Simulation summary

At the RPBE//rev-vdW-DF2 level, Al(CH3CH(CH2)CH3)3 adsorbed on Al-terminated θ-CuAl2(001) precovered with 1.1 acac per nm² (1.83 nm² cell, acac: acetylacetonate) (remark: the same calculation in rev-vdW-DF2 missed its lab check on clean surfaces; the surface itself rearranges) shows an E_ads (negative if bound) of 0.72 eV.
According to LC-ωPBE-D3(BJ)/SMD//B3LYP-D4, the reaction NH3 + Ge(OH)3(OSiH3) → SiH3(OH) + Ge(OH)3(NH2) in aqueous solution (purely implicit solvation in pure water, undissociated molecules at 1 M) (remark: checked against only a few measurements) has a reaction Gibbs energy Δ_rG at 25 °C of 22.0 kJ/mol.